Simulation summary

We ran ωB97X-D3(BJ) on gaseous Ge(OMe)2⁺ (doublet, rearranged, cation of: dimethoxogermanium) and found that its zero-point energy is 2.230 eV.

We ran r2SCAN on an O vacancy (charge +1; the missing O was bonded to 1 In, 1 Ga and 2 Zn; nearest metals Ga at 1.8 Å, Zn at 2.1 Å, Zn at 2.5 Å, In at 2.6 Å and Ga at 3.5 Å) in a-InGaZnO4 (cooling rate 3 K/ps) (remark: not checked against measurements; a learned potential made the glass; it may ionize in a larger cell; this form is never the stable one in HSE06) and found that its RMS field spread σB of the whole In, Ga and H EPR hyperfine pattern about its center of gravity is 57.5 mT, its square root of the second central moment of the full EPR spectrum due to In, Ga and H hyperfine interactions without the nucleus contributing most is 19.3 mT and its normalized participation ratio of the spin density (~170-atom cell) is 0.055.